Simulation summary

Crystal & Space group & Functional & Remark & Result \\
\hline
PtS2 & Pnma & r²SCAN & - & electron m* (∥ b) 0.62 m0; m$_{e}$* along c 0.83 m0; electron effective mass along a 1.9 m0 \\
Li2Ca2IrO6 & C2/m & r²SCAN & - & magnitude of the Ir spin magnetic moment with spin-orbit coupling 1.14 μ_B; magnitude of the O spin magnetic moment with spin-orbit coupling 0.17 μ_B \\
La4CoN & C2/m & r2SCAN+rVV10 & - & N quadrupolar coupling constant C$_{Q}$ (absolute value) 1.43 MHz; highest pure quadrupole resonance frequency of nitrogen 1.10 MHz \\
Cs3AgCd2F9 & P-3m1 & HSE & - & theoretical smallest direct gap 1.39 eV \\
La2FeIr3P4 & P-4m2 & r²SCAN & - & highest spin moment in any atom-centred sphere 2.68 μ_B \\
intermetallic FeCo$_{3}$ & P$\bar{1}$ & r²SCAN & - & Drude plasma energy ħΩ_p 7.37 eV; root-mean-square Fermi velocity 5.59 ×10⁵ m/s; ρλ 6.77 ×10⁻¹⁶ Ω m²; smallest intraband plasma frequency 7.29 eV; maximum Drude plasma frequency 7.50 eV; ρλ product along the best axis 6.10 ×10⁻¹⁶ Ω m² \\
FePt5Sb & P4/mmm & r²SCAN & metallic, and in good metals electrons carry most of the heat & B/G 2.75; v$_{l}$ 4.28 km/s; v$_{t}$ 2.12 km/s; mean sound velocity v$_{m}$ 2.37 km/s; Debye temperature (Θ$_{D}$) 277 K; glass limit of κ$_{lat}$ 0.72 W/mK \\
intermetallic Ba$_{5}$In$_{6}$ & P$\bar{6}$m2 & r²SCAN & - & E$_{f}$ -0.6 eV per atom \\
intermetallic RhZn$_{3}$ & I4/mmm & r²SCAN & - & atomic volume 13 Å3/atom \\
copper zinc vanadium oxide (Cu$_{3}$ZnV$_{4}$O$_{14}$) & P1 & r²SCAN & - & saturation magnetization 0.040 T \\
intermetallic LaZrAu$_{2}$Ga$_{2}$ & P$\bar{6}$m2 & r²SCAN & - & mean Bader charge on lanthanum atoms 1.60 e; mean Bader charge on zirconium atoms 1.59 e; mean Bader charge on gold atoms -1.38 e; mean Bader charge on gallium atoms -0.21 e \\
intermetallic CrCoNi$_{14}$ & Amm2 & r²SCAN & - & EFG V$_{zz}$ (Co) -3.92 ×10²¹ V/m²; Co quadrupolar asymmetry parameter η$_{Q}$ 0.42; Co quadrupolar coupling constant C$_{Q}$ (absolute value) 39.8 MHz; highest pure quadrupole resonance frequency of cobalt 8.38 MHz \\
intermetallic WFeSn & F$\bar{4}$3m & HSE & - & theoretical smallest direct gap 1.67 eV; theoretical fundamental gap including spin–orbit effects 0.82 eV; theoretical minimum direct band gap with spin-orbit coupling 1.40 eV \\
Ba8Pd5Ag & I-4 & r²SCAN & - & mean Bader charge on barium atoms 1.10 e; mean Bader charge on palladium atoms -1.52 e; mean Bader charge on silver atoms -1.20 e \\
intermetallic MnCuGa$_{2}$ & P4/mmm & r²SCAN & - & G 53.0 GPa; elastic modulus 135 GPa; Poisson's ratio σ 0.28; crystal density 7.91 g cm⁻³; bulk modulus B 99.7 GPa; Ranganathan–Ostoja-Starzewski anisotropy index 0.27 \\
molybdenum ruthenium silicide (MoRu$_{5}$Si$_{4}$) & P4/mmm & r²SCAN & - & B$_{0}$ 286 GPa \\